Computed values

Compound, Symmetry, Case, Functional, Remark, "Transverse orbital magnetoresistance Δρ/ρ (averaged over three axes, with field times mean free path at 100 T nm) [%]", "Transverse orbital magnetoresistance Δρ/ρ (averaged over three axes, with field times mean free path at 1000 T nm) [%]", "Longitudinal orbital magnetoresistance Δρ/ρ (averaged over three axes, with field times mean free path at 100 T nm) [%]", "Longitudinal orbital magnetoresistance Δρ/ρ (averaged over three axes, with field times mean free path at 1000 T nm) [%]"
NiSi2P3, Imm2, "r2SCAN structure, axes a < c < b", HSE06 + Boltzmann transport with a constant mean free path, not checked against measurements, 1.4, 50, 0.52, 20
Y₃Rh₂Si₃, "Cmcm, no. 63", "r2SCAN-relaxed structure, a < b < c", LAK + Boltzmann transport with a constant mean free path, not checked against measurements, 2.0, 51, 0.80, 11
LaRuSi₂, "P2₁/m, no. 11", "r2SCAN-relaxed structure, b < a < c", LAK + Boltzmann transport with a constant mean free path, not checked against measurements, 1.2, 31, 0.63, 14
Li₂La₂Ge₃, "Cmcm, no. 63", "DFT-r2SCAN optimised structure, a_0 < c_0 < b_0", r²SCAN + SOC + Boltzmann transport with a constant mean free path, not checked against measurements, 9.7, 240, 3.6, 33
Ca₂SnGe₂, "P4/mbm, no. 127", r2SCAN-relaxed structure, r²SCAN + Boltzmann transport with a constant mean free path, not checked against measurements, 1.9, 43, 0.64, 14
YRh3Si2, Imma, "r2SCAN structure, axes c < a < b", r²SCAN + SOC + Boltzmann transport with a constant mean free path, not checked against measurements, 2.1, 69, 0.78, 14
CsCl-type LaMg, -, r2SCAN-relaxed structure, r²SCAN + SOC + Boltzmann transport with a constant mean free path, not checked against measurements, 0.43, 11, 0.27, 7.7
Mg5In2, Ibam, "r2SCAN structure, axes c < a < b", r²SCAN + SOC + Boltzmann transport with a constant mean free path, not checked against measurements, 4.3, 77, 2.0, 26
LuPd₂Si, "Pnma, no. 62", "DFT structure at the r2SCAN level, a axis longest and c shortest", PBEsol + Boltzmann transport with a constant mean free path, not checked against measurements, 2.6, 64, 1.4, 23
SrAg, "Pnma, no. 62", "relaxed using the r2SCAN functional, b the shortest axis and a the longest", HSE06 + Boltzmann transport with a constant mean free path, not checked against measurements, 3.0, 57, 1.3, 22
Rb₃Au₇, "Cmmm, no. 65", "DFT-r2SCAN optimised structure, a_0 < c_0 < b_0", r²SCAN + SOC + Boltzmann transport with a constant mean free path, not checked against measurements, 2.1, 66, 0.71, 17
cubic Ti₂C, -, r2SCAN-relaxed structure, LAK + Boltzmann transport with a constant mean free path, not checked against measurements, 2.2, 46, 0.65, 8.7
BaRh₂B₂, "I4/mmm, no. 139", r2SCAN-relaxed structure, HSE06 + Boltzmann transport with a constant mean free path, not checked against measurements, 2.8, 80, 0.92, 13
CaRhIn4, Pmma, "r2SCAN structure, axes b < c < a", PBEsol + Boltzmann transport with a constant mean free path, not checked against measurements, 1.5, 42, 0.60, 10
Ca₂Cu₆P₅, "I4/mmm, no. 139", r2SCAN-relaxed structure, LAK + Boltzmann transport with a constant mean free path, not checked against measurements, 3.4, 81, 0.87, 18
Zr₅GaSn₃, "P6₃/mcm, no. 193", r2SCAN-relaxed structure, r²SCAN + SOC + Boltzmann transport with a constant mean free path, not checked against measurements, 4.7, 87, 1.7, 24